First-principles data

- SrCuBi<sub>2</sub> (P4/nmm, No. 129): r²SCAN+rVV10 V/N 28 Å³ per atom
- YbPd2Si2 (I4/mmm): r²SCAN product of resistivity and electron mean free path along the least favourable axis 12.6 ×10⁻¹⁶ Ω m², degree of spin polarization of the current 31 %
- Pb<sub>2</sub>WF<sub>8</sub> (P-1, No. 2): r²SCAN+U+rVV10 mean Pb Bader volume 20.8 Å3, mean W Bader volume 11.1 Å3, mean F Bader volume 13.0 Å3
- RbNaCe2S4 (Imma): r²SCAN+rVV10 enthalpy of formation -2.1 eV per atom